Calculated properties

Rb2Pd3Se4 [Fddd] by r2SCAN -> density 5.43 g cm⁻³, signed distance to the hull of all other phases (positive above) -67 meV/atom, cohesive energy per atom 3.49 eV atom⁻¹
monoclinic Cd1 Cu2 S3 Si1 Te1 [#8] by r2SCAN -> density 4.83 g cm⁻³, signed distance to the hull of all other phases (positive above) 58 meV/atom, cohesive energy per atom 3.58 eV atom⁻¹
Ba5Ta4O15 [P-3m1] by r2SCAN -> density 7.94 g cm⁻³, signed distance to the hull of all other phases (positive above) -41 meV/atom, cohesive energy per atom 6.84 eV atom⁻¹
hexagonal Au1 La1 Pb1 [#194] by r2SCAN -> density 10.82 g cm⁻³, signed distance to the hull of all other phases (positive above) 101 meV/atom, cohesive energy per atom 4.17 eV atom⁻¹, DOS at E<sub>F</sub> 0.18 per eV per atom
rhombohedral S4 Sb2 Sr3 Te2 [#166] by r²SCAN+rVV10 -> density 4.69 g cm⁻³, signed distance to the hull of all other phases (positive above) 35 meV/atom, cohesive energy per atom 4.03 eV atom⁻¹
ZrTa3B4 [Pmm2] by r2SCAN -> density 11.96 g cm⁻³, signed distance to the hull of all other phases (positive above) 25 meV/atom, cohesive energy per atom 7.63 eV atom⁻¹, DOS at E<sub>F</sub> 0.22 per eV per atom
rhombohedral Cs2 Mo9 Te10 [#148] by r2SCAN -> density 6.43 g cm⁻³, signed distance to the hull of all other phases (positive above) -1 meV/atom, cohesive energy per atom 4.09 eV atom⁻¹, DOS at E<sub>F</sub> 0.21 per eV per atom
cubic Ni7 Rh1 Si16 [#225] by r2SCAN -> density 5.03 g cm⁻³, signed distance to the hull of all other phases (positive above) 5 meV/atom, cohesive energy per atom 5.07 eV atom⁻¹, DOS at E<sub>F</sub> 0.24 per eV per atom